DFT results

Within DFT-r2SCAN, a Zn-on-Al substitution in Al₂Cu in P-3m1 (5.56% Zn doping) is found to have a density of states within about 0.4 eV of the Fermi level of 0.259 states/eV per atom.

the (001) WGe surface in P2₁3 (5.0 Å slab) was studied in DFT-PBE, where its mean distance to the nearest neighbour equals 2.534 Å, its distance between the film's outermost nuclei equals 3.297 Å and its shortest distance between two atoms equals 2.482 Å.